Within HSE06, MgCd3Zn2Se6 in Cm is found to have a V/N of 26.5 Å^3/atom.
Sc2InAlN4 in P4mm was studied in r²SCAN, where its V/N equals 11.1 Å^3/atom.